{"formula": "WSeTe", "case": "2D sheet, 2L, θ = 180°, Te atop W", "xc": "HSE", "calculated smallest direct gap [eV]": 1.404}